Computed values

According to HSE12, Nb substituting for Ti (site 2 of 3) in Ti5Cu3 in P4/mmm (1 in 20) (remark: doubtful: the cell isn't fully relaxed) has an electronic DOS in a window of about ±0.4 eV centered on the Fermi energy of 0.470 states/eV per atom.